| Formula | Symmetry | Theory | Result |
|---|---|---|---|
| FePd3Au2 | Cmmm | DFT (r2SCAN) | resistivity times mean free path along worst axis 15.0 ×10⁻¹⁶ Ω m²; spin polarisation of current 59 % |
| tetragonal MnAu8 | I4/mmm | DFT (r2SCAN) | resistivity times mean free path along worst axis 12.5 ×10⁻¹⁶ Ω m² |
| tetragonal Ti2ZnIn | I4/mmm | DFT (r2SCAN) | resistivity times mean free path along worst axis 53.8 ×10⁻¹⁶ Ω m² |
| Ru2NiSi | P4/mmm | DFT (r2SCAN) | resistivity times mean free path along worst axis 10.6 ×10⁻¹⁶ Ω m² |
| monoclinic LaYSc2Se4 | P2/m | DFT (r2SCAN) | resistivity times mean free path along worst axis 13.3 ×10⁻¹⁶ Ω m² |
| monoclinic GaZr2Te4 | P2/m | r2SCAN+rVV10 | resistivity times mean free path along worst axis 89.9 ×10⁻¹⁶ Ω m² |
| orthorhombic NiAuF | Pmn2_1 | DFT (r2SCAN) | resistivity times mean free path along worst axis 257 ×10⁻¹⁶ Ω m² |
| Y2ZnGe3 | Pnma | DFT (r2SCAN) | resistivity times mean free path along worst axis 80.0 ×10⁻¹⁶ Ω m² |